Computed values

[rev-vdW-DF2] 2H-WTe2, isolated sheet, 4 layers: cleavage energy = 0.35 J/m2
[PET-OMat-S+D3(BJ) (machine-learned potential)] AgAlCl4 (C2/m), sheet, 1 layer: cleavage energy = 0.21 J/m2
[PBE+D3(BJ)] trigonal ZrSSe (P3m1, #156), isolated sheet, 3 layers: cleavage energy = 0.46 J/m2
[r²SCAN+D3(BJ)] monoclinic Nb2SeS3Br4 (Cm, #8), isolated sheet, 1 layer: cleavage energy = 0.26 J/m2
[rev-vdW-DF2] α-SnO (P4/nmm), sheet, 1 layer: cleavage energy = 0.41 J/m2
[PBE+D3(BJ)] rhombohedral Hf2ZrS6 (R-3, #148), isolated sheet, 2 layers: cleavage energy = 0.41 J/m2
[PBEsol+D3] trigonal Cd2PCl (P3m1, #156), isolated sheet, 1 layer: cleavage energy = 0.44 J/m2
[LDA] GaCCl (P-3m1), sheet, 1 layer: cleavage energy = 0.19 J/m2
[r²SCAN+D3(BJ)] rhombohedral InGaSSe (R3m, #160), isolated sheet, 3 layers: cleavage energy = 0.29 J/m2
[LDA] rhombohedral InTe (R3m, #160), isolated sheet, 2 layers: cleavage energy = 0.17 J/m2
[PET-OMat-S+D3(BJ) (machine-learned potential)] rhombohedral Sb2SeTe2 (R3m, #160), isolated sheet, 2 layers: cleavage energy = 0.40 J/m2
[optB88-vdW] trigonal MoSeTe (P-3m1, #164), isolated sheet, 2 layers: cleavage energy = 0.41 J/m2
[r²SCAN+D3(BJ)] hexagonal InS (P6_3/mmc, #194), isolated sheet, 1 layer: cleavage energy = 0.26 J/m2
[LDA] CdCl2-type NiCl2 (R-3m), sheet, 4 layers: cleavage energy = 0.15 J/m2
[LDA] rhombohedral C (R-3m, #166), isolated sheet, 2 layers: cleavage energy = 0.16 J/m2
[PBE+D3(BJ)] 1T-SnSe2, isolated sheet, 2 layers: cleavage energy = 0.37 J/m2
[PBE+D3] rhombohedral Bi2Te3 (R-3m, #166), isolated sheet, 2 layers: cleavage energy = 0.36 J/m2
[PBE+D3(BJ)] trigonal AsSbCl3I3 (P3, #143), isolated sheet, 2 layers: cleavage energy = 0.19 J/m2
[PBE+D3(BJ)] monoclinic ordered Hf0.75Ti0.25Se2 (C2/m, #12), isolated sheet, 2 layers: cleavage energy = 0.51 J/m2
[PBE+D3(BJ)] monoclinic ordered SnS1.25Se0.75 (Cm, #8), isolated sheet, 2 layers: cleavage energy = 0.35 J/m2
[PBE+D3(BJ)] rhombohedral BiSbSeTe2 (R3m, #160), isolated sheet, 2 layers: cleavage energy = 0.45 J/m2
[PBE+D3(BJ)] trigonal SiSSe (P3m1, #156), isolated sheet, 2 layers: cleavage energy = 0.39 J/m2
[PBE+D3(BJ)] monoclinic HfZrSe2Te2 (P2/m, #10), isolated sheet, 1 layer: cleavage energy = 0.48 J/m2
[LDA] monoclinic TiSnSe4 (C2/m, #12), isolated sheet, 3 layers: cleavage energy = 0.27 J/m2